formula & case & theory & remark & neutral H removal energy at frozen geometry [eV] \\
\hline
H/Si(100)-(2×1) (two H per dimer, one on each atom) & recoil ejection of H from the surface, kick 25° from the outward normal at a random open azimuth to the H atom, which has 1 H-Si bond to the surface and is outermost, 1.18 nm² cell at 0 K & PBEsol on r²SCAN geometries & the same calculation in r2SCAN missed its lab check on differences between elements' cohesive energies & 3.51 \\